Formula	Space group	Case	Theory	Electron work function [eV]
Ho4NiGa12	Im-3m	(110) surface, ending in half a plane of Ga over Ho2Ga2	r²SCAN	4.00